Simulation summary

| compound | space group | system | method | remark | result |
|---|---|---|---|---|---|
| SrAc2S2H4 | #139 | - | PBEsol+D3(BJ)+SOC | - | lowest zone-center optical phonon frequency (negative if imaginary) 59.43 cm^-1 |
| CrCoSe2 | #162 | - | PBEsol | doubtful | C13 74.14 GPa; C33 143.9 GPa; C44 46.14 GPa; largest atomic spin magnetic moment 2.996 μB; ν_H 0.329; aggregate compressional wave velocity V_P 4.555 km/s |
| Bi3Sb2S | #164 | - | PET-MAD-S 1.6 (machine-learned potential) | - | B_0 62 GPa |
| PtBiTe | #31 | under uniaxial strain of +0.8% in the [001] direction | PET-OMAD-S (machine-learned potential) | - | cell volume per atom 25.9 Å^3/atom |
| Ag4O3 | #141 | same cell size and shape as Cu4O3 | r2SCAN | - | lowest zone-center optical phonon frequency (negative if imaginary) -182.2 cm^-1 |
| ScGe2NbO6 | Amm2 | - | CAM-B3LYP | - | calculated band gap 7.12 eV |
| KIrTe2 | #164 | - | r2SCAN | - | conduction-band effective mass 0.30 m0 |
| LaYO4 | #1 | (010) plane strained biaxially by +3% | r2SCAN | - | longest Y bond length in the first coordination shell 2.507 Å; strain along the (010) plane normal -2.312 % |
| SnCu | P6/mmm | - | HSE06 | doubtful: it includes the strain energy of another functional's geometry | total energy with respect to the P63/mmc structure 77.37 meV/atom |
| NiPt | #12 | - | EAM (force field) | - | cell volume per atom 12.7 Å^3/atom |
| In3Al2P2Sb3 | R3m | -1.5% uniaxial strain along [1-100] | HSE06 | - | strain energy per atom 1.640 meV/atom; axial stress under uniaxial loading (tensile positive) -1.184 GPa |
| LaYPd2Ga2 | #164 | - | PBEsol | - | density of states N(E) averaged over approximately E_F ± 0.2 eV 0.719 states/eV per atom; VRH shear modulus G 22.16 GPa; isotropic Young's modulus in the Voigt–Reuss–Hill (VRH) scheme 61.24 GPa; C11 162.4 GPa; C12 96.12 GPa; C13 65.11 GPa |
| 4H-SnS2 | - | under uniaxial strain of -1.2% in the [11-20] direction | PET-OMat-S+D3(BJ) (machine-learned potential) | - | strain energy per atom 1.248 meV/atom; axial stress under uniaxial loading (tensile positive) -1.477 GPa |
| BaTa2O6 | #123 | - | SOGGA | without LO-TO splitting | highest phonon wavenumber at q = 0 (without LO–TO splitting) 887 cm^-1 |
| Rb2NaAuO | #123 | - | PBEsol | doubtful | directional harmonic mean hole mass ⟨1/m_h*⟩⁻¹ 1.315 m0 |
| HfSSe | Pnma | - | r2SCAN | without LO-TO splitting | highest phonon wavenumber at q = 0 (without LO–TO splitting) 311 cm^-1 |